First-principles data

We ran r2SCAN+rVV10//rev-vdW-DF2 on Si3H8 adsorbed on Si-terminated IrSi(011) (axes b < a < c) precovered with 2.5 CH2CHCH2 per nm² (1.57 nm² cell) (remark: the same calculation in rev-vdW-DF2 missed its lab check on clean surfaces; it may split as it lands) and found that its E_ads (negative if bound) is -0.45 eV.
We ran binary-encounter-Bethe (BEB) theory on G0W0 levels//ωB97X-D3(BJ) on gaseous Co(CO)2(NO)(NMe3) (name: dicarbonyl(nitrosyl)(trimethylamine)cobalt) (remark: not checked against measurements; spin-contaminated) and found that its ⟨σ_ion v⟩ for Maxwellian electrons at kT_e = 2 eV is 8.6e-16 m³/s, its ⟨σ_ion v⟩ for Maxwellian electrons at kT_e = 3 eV is 5.2e-15 m³/s, its ⟨σ_ion v⟩ for Maxwellian electrons at kT_e = 5 eV is 3e-14 m³/s and its ⟨σ_ion v⟩ for Maxwellian electrons at kT_e = 10 eV is 1.5e-13 m³/s.
We ran ωB97X-D3(BJ) on an intermediate of the gas-phase ligand exchange WOF4 + Al(CH3)2Cl → WOClF3 + Al(CH3)2F (singlet, with both the old and the new bonds) and found that its entropy minus the summed entropies of the isolated reactants, all at 1 bar and 298 K is -178.2 J/(mol K) and its total Hirshfeld charge of the reactant 1 fragment is -0.08 e.
When gaseous CrO2(NH2)2 (name: diamidodioxochromium) is calculated with binary-encounter-Bethe (BEB) theory on G0W0 levels//ωB97X-D3(BJ) (remark: not checked against measurements; a structure keeps a stray imaginary mode), the 10 eV total electron ionisation (EI) cross-section is 0.0539 Å², the 12 eV total electron ionisation (EI) cross-section is 0.378 Å², the 15 eV total electron ionisation (EI) cross-section is 1.48 Å², the 20 eV total electron ionisation (EI) cross-section is 3.94 Å², the 30 eV total electron ionisation (EI) cross-section is 7.53 Å² and the 50 eV total electron ionisation (EI) cross-section is 10.9 Å².
We ran RPBE on the Si adatom on Mo/Si-terminated C11b MoSi2(103) (ideal cut) (remark: not checked against measurements; this ideal face wouldn't be stable in equilibrium; may not be converged with the cell's size) and found that its effective energy of formation at 300 °C with respect to the bulk stoichiometric crystal is -0.14 eV.
We ran PW6B95-D3(BJ)//ωB97X-D3(BJ) on the encounter complex of YCl3 and CH3CH(CH3)OH in the gas-phase protolysis yielding Y(CH3CH(CH3)O)Cl2 and HCl (singlet spin state) (remark: not checked against measurements) and found that its enthalpy change from the free reactants at 298 K is -143.4 kJ mol⁻¹.
We ran r2SCAN ΔSCF on an O atom (of a hydroxyl; neighbours Ga at 2.05 Å (which has 6 O), In at 2.26 Å (5 O), In at 2.34 Å (6 O); H at 0.991 Å; 0.99 Å from the defect) at interstitial H (charge +1; as a hydroxyl; nearest metals Ga at 2.7 Å, In at 2.7 Å, In at 2.8 Å, In at 2.9 Å and In at 3.0 Å) in amorphous InGaZnO_x (In/Ga/Zn molar ratio 4/1/1) (remark: a learned potential made the glass; includes a lasting rearrangement of the glass; without the cell's charged background, about 0.2 eV higher per unit of positive charge) and found that its XPS chemical shift ΔE_b of the O 1s level relative to its mean in the defect-free film is 1.69 eV.
We ran PBEsol ΔSCF on r2SCAN+rVV10 geometries on a Zr atom (in Cl3Zr; bonded to 3 Cl, and to 2 O of the surface) of reacted ZrCl4 (split into Cl3HOZr (with OH from the slab, on O) and Cl (on Ge)) on OH/H-terminated Ge(100)-(2×1) (one of each per dimer, all OH on the same side of the dimer row) (adsorbate coverage of 0.78 per nm²) (remark: not checked against measurements; other products may be lower; less sure, as electrons probably drifted into a level that the hole pulls down; less sure for a transition metal in a compound) and found that its Zr 3d5/2 XPS peak shift in binding energy, referenced to Zr with 4 bonded Cl neighbours in ZrCl4 vapour is -2.53 eV.
When the reaction Ti(NMe2)3* → Ti(NMe2)2* + NMe2* (further dissociation; following Ti(NMe2)4 → Ti(NMe2)3* + NMe2*; the grafted Ti is bonded to three Co of the surface) on Co(0001) clean surface (0.84 nm² slab cell) is calculated with RPBE//r2SCAN+rVV10 (remark: not checked against measurements), the energy of reaction is 1.41 eV and the ΔE_r to the product at the lowest-energy site found is 0.79 eV.
When Al3Sc in Pm-3m, #221 (L1_2 structure, uniaxial tension along [211], all other stress components relaxed) is calculated with RPBE (remark: the same calculation in r2SCAN missed its lab check; in r2SCAN an instability sets in before the peak), the theoretical tensile strength, taken at the first true-stress peak is 13.0 GPa.
We ran harmonic transition-state theory on optB88-vdW//rev-vdW-DF2 on the decomposition of the HF adsorbate to F and H adatoms on platinum (111) (remark: the same calculation in rev-vdW-DF2 missed its lab check on barriers) and found that its lg(k_fwd/s⁻¹) at 200 °C is 3.4, its lg(k_fwd/s⁻¹) at 300 °C is 4.6, its lg(k_fwd/s⁻¹) at 400 °C is 5.4, its common logarithm of the rate constant of the back reaction in s⁻¹ per site, at 300 °C and unit coverages is 10.5 and its log10 of the reactive uptake coefficient per gas-surface collision at T = 300 °C is -6.8.
When the etch step (*O)3SiF + HF(g) → (*O)2SiF2 + *OH (HF breaking the Si-O back bond) on α-quartz SiO2(10-10) with 7.6 vicinal silanols per nm² (1.31 nm² cell) is calculated with transition-state theory on HSE06-D3(BJ)//r2SCAN+rVV10 with a ωB97M-V cluster correction (remark: r2SCAN+rVV10 missed its lab check on barriers; a lower path may exist), the log10 of the reaction rate per free site in s⁻¹ from the gas phase at 1 Torr and 250 °C is -10.0, the log10 of the reaction rate per free site in s⁻¹ from the gas phase at 1 Torr and 600 °C is -5.1, the log10 k (k in s⁻¹, reaction from the adsorbed state, 25 °C) is -19.1, the log10 k (k in s⁻¹, reaction from the adsorbed state, 250 °C) is -5.6 and the log10 k (k in s⁻¹, reaction from the adsorbed state, 600 °C) is 1.5.
We ran rev-vdW-DF2 on the reaction Sc(MeCp)* + H* → Sc* + MeCpH* on Sc/Si-terminated ScSi(010) (axes c < a < b) (MeCpH: 1-methylcyclopentadiene) (remark: this method missed its lab check; the saddle is only one stage's, and another may be higher; a lower path, on which other bonds change too, may exist; DFT didn't follow the whole path) and found that its transition-state energy relative to the separately adsorbed reactants is 2.48 eV.
When an yttrium-on-titanium substitution in anatase TiO2 (N↑ − N↓ equivalent to 1 μB at q = 0 and 0 μB at q = -1) is calculated with HSE (remark: the same atoms are lower as another defect; such barriers missed their lab check, and real ones can be far lower), the E_b,n (classical, CC diagram, q = 0 before capture) is 0.26 eV.
We ran optB88-vdW//rev-vdW-DF2 on the reaction Ir(EtCp)(CO)2* → Ir(CO)2* + (EtCp)* on Ir(111) precovered with 5.6 CO per nm² (1.61 nm² cell) (remark: the same calculation in rev-vdW-DF2 missed its lab check on clean surfaces' barriers; it binds differently on the clean surface) and found that its transition-state destabilisation relative to the clean surface, both energies referenced to the gas (positive = less stable) is 0.74 eV.
When a neutral O atom on As's site in clean GaAs(001)-β2(2×4) (2.55 nm² cell) is calculated with r2SCAN+rVV10 (remark: this method missed its lab check; includes a rearrangement of the surface; the dopant has lost some of that site's bonds), the ΔE_seg(7→1), negative = favourable is -0.49 eV, the segregation energy from the seventh atomic layer to the third atomic layer (a fourfold site) (negative if favourable) is -0.54 eV, the segregation energy from the seventh atomic layer to the third atomic layer (a threefold site next to one anion) (negative if favourable) is -1.25 eV and the segregation energy L7 → L5 (negative = favourable) is -0.31 eV.